Simulation summary

Task: estimate the r2SCAN+rVV10 result for a surface O atom (bonded to Ga, and to Si of the adsorbate; 1.1 Å above the adsorbate-free surface's top heavy atom) beside reacted SiCl4 (split into Cl2Si (on O) and 2 × Cl (on Ga)) on bare β-Ga2O3(010) (coverage 0.73 per nm²) (remark: the surface is metastable, as it has a lower form; other products may be lower).
Answer: bond distance R(O–Ga) 1.83 angstrom and length of the O-Si bond to the adsorbed species 1.59 angstrom

Task: estimate the r2SCAN+rVV10 result for a surface O atom (bonded to Ga, and to W of the adsorbate; 0.6 Å below the adsorbate-free surface's top heavy atom) beside the adsorbed product of the step O-W(NtBu)2(NMe2)* + H2O → O-W(NtBu)2(OH)* + HNMe2 (earlier: W(NtBu)2(NMe2)2 binds at O-H and loses NMe2 as HNMe2) on InGaZnO4 (amorphous, 6.9 surface OH per nm²) (surface coverage 0.86 nm⁻²) (remark: one small patch, and a learned potential made the glass; the surface is metastable, as it has a lower form; the product may have lower forms).
Answer: bond distance R(O–Ga) 1.85 angstrom and length of the O-W bond to the adsorbed species 1.86 angstrom